According to DFT (r2SCAN), a Ga atom (bonded to 4 O; 3.17 Å from the defect) at an O vacancy (charge +2; the missing O was bonded to 1 In, 2 Ga and 1 Zn; nearest metals In at 2.2 Å, Ga at 2.2 Å, Ga at 2.4 Å, Zn at 3.1 Å and Ga at 3.2 Å) in amorphous In-Ga-Zn oxide (In:Ga:Zn = 4:2:3) (remark: not checked against measurements; a learned potential made the glass; the structure isn't a minimum in HSE06; without the cell's charged background, about 0.2 eV higher per unit of positive charge; with the core hole its sign may differ) has an initial-state Ga 1s core-level shift (CLS) from the mean Ga binding energy in the defect-free film of 0.22 eV and an initial-state Ga 1s core-level binding energy shift relative to the same atom in the defect-free structure of 0.17 eV.

At the ωB97M-V/SMD//B3LYP-D4 level, HCl attack on an In(OH)2(H2O)-NH2 cluster representing InN with In–N bond rupture in aqueous medium (reactants plus 3 explicit H2O, preformed etchant complex conc. 1 M, incoming group attaches to the metal first) (remark: this method missed its lab check; includes the metal's uptake of water; the metal may hold too few waters) shows an electronic energy of the pre-reaction complex with respect to the separated reactants of -122.0 kJ/mol, an electronic energy of the first transition state (In-Cl bond formation) relative to the separated reactants of -114.4 kJ/mol, an E_el(intermediate) − E_el(separated reactants) with the bond intact and a new non-H2O ligand on the metal of -141.6 kJ/mol, a relative electronic energy of TS2 (In-N scission, separated reactants as zero) of -88.6 kJ/mol and an electronic energy of the post-reaction complex with respect to the separated reactants of -119.1 kJ/mol.

According to HSE06 on r2SCAN geometries, Cu interstitial at the (111) CTB in cubic C [Fd-3m] (defect charge of +1) (remark: not checked against measurements) has a segregation energy for the most stable site in the planar fault, with negative values meaning binding of -1.259 eV.

At the DFT-PBEsol level, orthorhombic antipolar HfO2 (space group No. 61, Pbca) containing lanthanum on 3.12% and tantalum on 3.12% of its cation sites (fully relaxed Hf30LaTaO64 supercell, one special quasi-random structure) (remark: not checked against measurements) shows an energy relative to the polar orthorhombic Pca2_1 phase of -16.9 meV per formula unit.